First-principles data

Formula, Space group, Theory, Remark, Highest-frequency Γ mode without LO–TO splitting [cm⁻¹]
VSr3O4, P2/c, DFT (r2SCAN), without LO-TO splitting, 484